At the DFT-PBE level, orthorhombic AlB₅P₆ (space group Amm2) (pressure: 6 GPa) shows a DOS within ~0.4 eV of EF of 0.124 states/eV per atom.